{"compound": "Rh2Mg4Sr", "space_group": "#136", "method": "r2SCAN", "CIE 1976 lightness": 83, "a* value": 0.00, "b*": 4, "chroma in the CIE L*a*b* colour space": 4}
{"compound": "SnZr4N2S", "space_group": "#187", "method": "r2SCAN", "CIE 1976 lightness": 79, "a* value": 1, "b*": 2, "chroma in the CIE L*a*b* colour space": 2}
{"compound": "Ir3RhZr2Si4", "space_group": "#115", "method": "r2SCAN", "CIE 1976 lightness": 75, "a* value": -3, "b*": 0.00, "chroma in the CIE L*a*b* colour space": 3}
{"compound": "Sc5Pd2", "space_group": "Ibam", "method": "r2SCAN", "CIE 1976 lightness": 75, "a* value": 1, "b*": 6, "chroma in the CIE L*a*b* colour space": 6}
{"compound": "Y2ScPd9", "space_group": "P4/mmm", "method": "r2SCAN", "CIE 1976 lightness": 78, "a* value": -2, "b*": -8, "chroma in the CIE L*a*b* colour space": 8}
{"compound": "Al2CuBa", "space_group": "#160", "method": "r2SCAN", "CIE 1976 lightness": 75, "a* value": -5, "b*": 4, "chroma in the CIE L*a*b* colour space": 7}
{"compound": "ordered PtGa0.5Al1.5", "space_group": "#26", "method": "r2SCAN", "CIE 1976 lightness": 76, "a* value": 3, "b*": -1, "chroma in the CIE L*a*b* colour space": 3}
{"compound": "PdAu2Sn4", "space_group": "C2/m", "method": "r2SCAN", "CIE 1976 lightness": 88, "a* value": -1, "b*": 0.00, "chroma in the CIE L*a*b* colour space": 1}